| crystal | symmetry | method | cell volume per atom [Å3/atom] |
|---|---|---|---|
| Li2Al2SeSCl4 | Cc | r2SCAN+rVV10 | 22.8 |
| Ti2Ni9Ge | R-3m, no. 166 | DFT (r2SCAN) | 11.3 |